Simulation summary

Compound  Symmetry  System  Functional  Remark  Result
ordered Mg₀.₅Zn₀.₅O  Pmc2₁  Zn-site In (In_Zn), an ordered alloy  r²SCAN  this charge state isn't settled  nearest-neighbor In-O distance (charge state 0) 2.17 Å; Δr(In) from the lattice site, q = 0 0.02 Å
rutile GeO2  P42/mnm  In on Ge's site  DD-RSH-CAM  -  nearest-neighbor In-O distance (charge state +1) 2.00 Å; Δr(In) from the lattice site, q = +1 0.20 Å